Calculated properties

Formula; Space group; System; Functional; Remark; Result
clean α-Al2O3(0001) surface; -; "C atom (in C2H6FSi; bonded to 3 H and Si; one of 2 alike) of reacted SiMe3F (split into C2H6FSi (on Al and O) and CH3 (on Al)), adsorption density 0.73 nm⁻²"; r2SCAN+rVV10; other products may be lower; "C-H bond distance 1.09 angstrom; C-Si bond distance 1.85 angstrom; height relative to the topmost heavy atom of the surface before adsorption 2.8 angstrom"
GaP; -; O(P) center, charge 0, spin 1/2, about C3v symmetry, nucleus: Ga with 1 O at 2.00 Å and 3 P at 2.36 to 2.40 Å, 3.74 Å from the atom with the most spin, mean of 3 alike; DD-PBE0 on HSE06 geometries; the isotropic part lacks core polarization; "gallium-69 contact hyperfine constant 73.5 MHz; ⁶⁹Ga anisotropic hyperfine parameter b (A∥ = a + 2b) 6.38 MHz"
(100)-oriented Si0.5Ge0.5 with every surface dimer passivated as Si–OH and Ge–H, on alternate sides of the dimer row; -; etch step (*Ge)(*GeH)(*Si)Si(OH) + H2O(g) → (*GeH)(*Si)Si(OH)2 + *GeH (H2O breaking the Si-Ge back bond), 1.22 nm² surface cell, reaction at Si breaking its 2.39 Å bond, initial-state bond distances 1.66 Å (O), 2.36 Å (Si), 2.39 Å (Ge) and 2.47 Å (Ge); rev-vdW-DF2//r2SCAN+rVV10; "r2SCAN+rVV10 missed its lab check on barriers; one random arrangement of the alloy"; "Ea (from the adsorbed state) 1.48 eV; ETS (relative to separated reactants) 0.82 eV; back-reaction barrier 1.03 eV"
MoO2Cl2 on amorphous HfO2 bearing 6.7 nm⁻² F; -; adsorbed as the whole molecule, 0.84 per square nanometre; r2SCAN+rVV10; "one small patch, and a learned potential made the glass; the surface is metastable, as it has a lower form; at best metastable, as a reacted form is lower in r2SCAN+rVV10"; "net Bader charge of the adsorbate -0.01 e; ΔE_vac on adsorption -0.54 eV"
initially clean Cu(110) after adsorption of 11.2 N atoms per nm²; -; reaction N(g) → N(surface), 0.72 nm^2 surface supercell; RPBE//r2SCAN+rVV10; "r2SCAN+rVV10 missed its lab check; a rebuilt layer, which a real surface needn't reach"; average reaction energy from zero to this coverage -3.79 eV
clean Mo(110) surface; -; "MoO2Cl2 adsorbed on a full inhibitor layer of 2,2,6,6-tetramethyl-3,5-heptanedione (enol) (bound by Hthd → C11H19O2* + ½ H2; 1.3 per nm²), less one molecule per cell,, simulation cell cross-section 1.54 nm²"; rev-vdW-DF2//r2SCAN+rVV10; not checked against measurements; molecular ΔE_ads (negative for binding) -4.45 eV
LuOs2; P63/mmc; -; RPBE + Boltzmann transport; "the same calculation in r2SCAN missed its lab check; the mean free path is too short for Boltzmann transport to be reliable"; "λa at 295 K, electron mean free path from (ρλ)_a/ρph,a 1.41 nm; electron mean free path λ along c at 295 K, from the ρλ product and the phonon-limited resistivity 1.40 nm; current-weighted average electronic mean free path in the a direction at 295 K 1.73 nm; c-axis electron mean free path at 295 K (current-weighted average) 1.60 nm"
the gas-phase dissociative ionization e⁻ + Ru(chd)(CO)2 → Ru(CO)2 + chd⁺ + 2 e⁻; -; chd: 1,3-cyclohexadiene; ωB97M-V//ωB97X-D3(BJ); not checked against measurements; thermochemical threshold at 0 K 10.62 eV
OsAl; Pm-3m; exactly stoichiometric; PBEsol + transition-state theory with r2SCAN vibrations; "the same calculation in r2SCAN missed its lab check on diffusion in compounds; a lower path may exist"; "local Arrhenius slope at 300 °C, as an activation energy, of the net-transport (not tracer) diffusivity of Os 4.50 eV; log₁₀(D / cm² s⁻¹) for net Os transport at 100 °C (non-tracer) -62.2; log₁₀(D / cm² s⁻¹) for net Os transport at 300 °C (non-tracer) -41.0; log₁₀(D / cm² s⁻¹) for net Os transport at 400 °C (non-tracer) -35.1"
Ir; Fm-3m; free-standing 1.78 nm thick (111) film, 8 atomic layers, with 7.8 O atoms/nm² adsorbed in an ordered layer on the top face; DFT-r2SCAN; -; "vertical distance of oxygen above the slab's uppermost atom 1.23 angstrom; closest contact distance from adsorbed oxygen to any iridium atom 2.02 angstrom"
N on O's site in amorphous In-Ga-Zn oxide (In:Ga:Zn = 1:1:4); -; at an O site originally bonded to Ga at 1.85 Å, Ga at 1.85 Å, Zn at 1.92 Å; HSE06 (relaxed in HSE06); "a learned potential made the glass; not checked against measurements, and a related check on crystals missed; one site in one model"; "O vacancy filling energy relative to ½N2 (q = 0 empty, q = -1 filled, EF at the CBM, negative if exothermic) -0.47 eV; O vacancy filling energy relative to ½N2 (q = +2 empty, q = -1 filled, EF at the CBM, negative if exothermic) -0.80 eV"
TiOsGe; Ima2; r2SCAN structure, axes c < a < b; LAK; -; "a-axis ρ₀λ figure of merit in the constant-mean-free-path approximation 30.8 ×10⁻¹⁶ Ω m²; (ρ₀λ)_b, constant mean free path 79.3 ×10⁻¹⁶ Ω m²; ρ₀λ product along c (constant mean free path approximation) 73.5 ×10⁻¹⁶ Ω m²; resistivity-mean free path product ρλ in the constant-λ approximation (from the orientationally averaged conductivity) 51.1 ×10⁻¹⁶ Ω m²"